Calculations on Ba2PtGaAl2 (space group P4mm, no. 99) with DFT (r2SCAN) yield a size of the Al NMR quadrupolar coupling CQ of 6.33 MHz and a max. NQR freq. (Al) of 1.89 MHz.
With DFT (r2SCAN), we obtain for Ti2Nb8Mo (space group C2/m) a size of the Mo NMR quadrupolar coupling CQ of 1.22 MHz and a max. NQR freq. (Mo) of 0.336 MHz.
With DFT (r2SCAN), we obtain for La3NiGa5 (space group P-62m, no. 189) a size of the Ni NMR quadrupolar coupling CQ of 10.8 MHz and a max. NQR freq. (Ni) of 5.39 MHz.
With r²SCAN+rVV10, we obtain for CsZnInAs2 (space group C2/m) a size of the Zn NMR quadrupolar coupling CQ of 12.9 MHz, a max. NQR freq. (Zn) of 3.75 MHz, an electric field gradient Vzz at In of 14.2 ×10²¹ V/m², a (Vxx − Vyy)/Vzz at the In site of 0.15, a size of the In NMR quadrupolar coupling CQ of 265 MHz and a max. NQR freq. (In) of 44.1 MHz.
Calculations on Pt9Al2Sb (space group P4/mmm, no. 123) with DFT (r2SCAN) yield a size of the Sb NMR quadrupolar coupling CQ of 79.7 MHz and a max. NQR freq. (Sb) of 23.9 MHz.
Calculations on La2Rh3PdSi4 (space group P-4m2) with DFT (r2SCAN) yield a size of the Pd NMR quadrupolar coupling CQ of 69.2 MHz and a max. NQR freq. (Pd) of 20.8 MHz.
With DFT (r2SCAN), we obtain for CaIrZn (space group C2/m) a size of the Zn NMR quadrupolar coupling CQ of 20.4 MHz and a max. NQR freq. (Zn) of 6.00 MHz.
Calculations on Rb4OsO4 (space group I4/m, no. 87) with DFT (r2SCAN) yield a size of the O NMR quadrupolar coupling CQ of 1.37 MHz and a max. NQR freq. (O) of 0.367 MHz.
With r²SCAN+U, we obtain for CsBe2MoF8 (space group R-3) a size of the Be NMR quadrupolar coupling CQ of 0.514 MHz, a max. NQR freq. (Be) of 0.257 MHz, an electric field gradient Vzz at Mo of -1.02 ×10²¹ V/m², a (Vxx − Vyy)/Vzz at the Mo site of 0.00, a size of the Mo NMR quadrupolar coupling CQ of 0.545 MHz and a max. NQR freq. (Mo) of 0.163 MHz.
With DFT (r2SCAN), we obtain for Ba2Ga3Al4Ge (space group P-4m2, no. 115) a size of the Ge NMR quadrupolar coupling CQ of 49.9 MHz and a max. NQR freq. (Ge) of 8.32 MHz.
With r²SCAN+U+rVV10, we obtain for Fr2KCrCl6 (space group Fm-3m, no. 225) a size of the Cl NMR quadrupolar coupling CQ of 22.7 MHz and a max. NQR freq. (Cl) of 11.4 MHz.
With DFT (r2SCAN), we obtain for NaLiO (space group P4/nmm) a size of the Li NMR quadrupolar coupling CQ of 0.053 MHz, a max. NQR freq. (Li) of 0.026 MHz, an electric field gradient Vzz at O of 0.73 ×10²¹ V/m², a (Vxx − Vyy)/Vzz at the O site of 0.00, a size of the O NMR quadrupolar coupling CQ of 0.455 MHz and a max. NQR freq. (O) of 0.136 MHz.
With DFT (r2SCAN), we obtain for RbLu2CuSe3S (space group Cmcm, no. 63) a size of the Lu NMR quadrupolar coupling CQ of 180 MHz, a max. NQR freq. (Lu) of 38.6 MHz, an electric field gradient Vzz at Cu of -3.37 ×10²¹ V/m², a (Vxx − Vyy)/Vzz at the Cu site of 0.95, a size of the Cu NMR quadrupolar coupling CQ of 17.9 MHz and a max. NQR freq. (Cu) of 10.2 MHz.
Calculations on MgMoO4 (space group P2/c) with DFT (r2SCAN) yield a size of the Mo NMR quadrupolar coupling CQ of 6.41 MHz and a max. NQR freq. (Mo) of 1.92 MHz.
With DFT (r2SCAN), we obtain for KLaCr2O8 (space group P21/c, no. 14) a size of the La NMR quadrupolar coupling CQ of 54.7 MHz and a max. NQR freq. (La) of 11.1 MHz.
Calculations on NbCoB2 (space group Pnma, no. 62) with DFT (r2SCAN) yield a size of the Co NMR quadrupolar coupling CQ of 54.3 MHz and a max. NQR freq. (Co) of 11.1 MHz.